First-principles data

Ge4Si3C [Pm] / revTPSS / volume 19 Å³ per atom
Cu2BiSb [P-6m2], -3% equibiaxial strain in (0001), other strain components zero / PET-OMAD-S (machine-learned potential) / energy relative to the unstrained cell 22.49 meV/atom / mean in-plane stress, positive in tension -6.613 GPa
BaFe2PAs [I4mm] / PW91 / density of states within about 0.2 eV of the Fermi level 0.562 states/eV per atom
V3RuCo2Si3 [Imm2], +2.4% biaxial strain in the (001) plane / CHGNet 0.3.0 (machine-learned potential) / energy relative to the unstrained cell 9.743 meV/atom / mean in-plane stress, positive in tension 4.559 GPa
Co3Pd2 [C2/m] / DFT-PBEsol / net moment 1.2 μB per atom
InTlTe [Pnma] / PET-MAD-S 1.6 (machine-learned potential) (remark: doubtful: it relaxed to a cell whose proportions differ from the given one's by over 8%; without LO-TO splitting) / top optical phonon 109 cm⁻¹
Ga3PAs2 [P3m1] / MACE-MPA-0 (machine-learned potential) / volume 23 Å³ per atom
InGaAl8As10 [Cm], -2% biaxial strain in the (100) plane / HSE06@PBE / calculated band gap 1.8 eV
TaNbC2 [P-6m2] / DFT-PBE / elastic Debye temperature 487.7 K
InAlN2 [P-4m2], constrained to the GaAlN2 lattice / revTPSS / calculated smallest direct gap 1.695 eV [measured: Al0.5In0.5N (alloy, wurtzite, P63mc): optical gap 2.56 eV (film, sputtered on sapphire, degenerate n-type 10^20-10^21 cm-3, Burstein-Moss shifted)]
SnCSi14 [P-42m] / DFT-PBEsol (remark: doubtful: the gap is so narrow that the bands may be crossed or inverted) / calculated band gap 0.0 eV
InTe, sheet / DFT-PBEsol / mean in-plane Young's modulus of the sheet 19.19 N/m